{"compound": "Zn2Cd4SeS3Te2", "space_group": "No. 8", "method": "MACE-MPA-0 (machine-learned potential)", "atomic volume [Å³/atom]": 28}
{"compound": "Ni2AuZn", "system": "(100) film, about 8 Å thick (on the ordered crystal's own axes), with Pt for the outermost Au", "method": "PBEsol", "DOS spin polarization near EF [%]": -26.02}
{"compound": "MnCa2I6", "system": "Co on the Mn site in a sheet, 1 in 4", "method": "PBEsol", "electron affinity (EA) [eV]": 5.5}
{"compound": "AlHf2Ge4", "space_group": "No. 115", "system": "Mn on the Hf site, 1 in 8", "method": "r2SCAN", "unit-cell parameter a [Å]": 3.739, "cell parameter along the c axis [Å]": 9.249, "mean dopant-site bond length (CN = 10) [Å]": 2.826, "relative change in mean atomic volume [%]": -0.827}
{"compound": "Y2Ge2Bi", "space_group": "P4/mbm", "system": "Sb substituting for Bi, 1 in 6", "method": "r²SCAN+SOC", "DOS near EF (about ±0.4 eV) [states/eV per atom]": 0.508}
{"compound": "Al4V5 (110)", "space_group": "No. 139", "system": "6.1 Å film", "method": "HISS", "DOS near EF (about ±0.2 eV) [states/eV per atom]": 0.593}
{"compound": "Sn6MgBa2 (11-20)", "space_group": "No. 164", "system": "13.9 Å film", "method": "r2SCAN", "E_surf [J/m2]": 0.5}
{"compound": "ilmenite-type magnesium titanate", "system": "Cd on the Ti site, 25% Cd", "method": "LDA", "net spin magnetic moment per cell [μ_B]": 2, "highest spin moment of any atom [μ_B]": 0.542}
{"compound": "Cu2La2P3", "space_group": "No. 2", "method": "MS1", "DOS near EF (about ±0.4 eV) [states/eV per atom]": 0.113}
{"compound": "InRu4ScHf2", "space_group": "No. 10", "method": "PBEsol", "longitudinal sound velocity vl (polycrystalline) [km s⁻¹]": 5.130, "transverse acoustic velocity vT in polycrystalline form [km s⁻¹]": 2.731, "elastic Debye temperature θD [K]": 358.9}
{"compound": "Ta3Ti5C4", "space_group": "No. 160", "system": "neutral Ti vacancy (site 3 of 3), 24-atom cell, from the pure elements", "method": "vdW-DF-cx", "remark": "doubtful: it includes the strain energy of another functional's geometry", "formation energy E_f [eV]": 4.8}
{"compound": "GaPt3Fe (010)", "space_group": "No. 15", "system": "7.2 Å film", "method": "PBEsol", "computed band-gap energy [eV]": 0.0}